{"formula": "Y₂H₂SOSe₂", "sg": "#6", "xc": "AM05", "remark": "doubtful: it includes the strain energy of another functional's geometry", "formation energy referenced to the P21/m phases of YHOSe and YHSSe [meV per atom]": 87.13}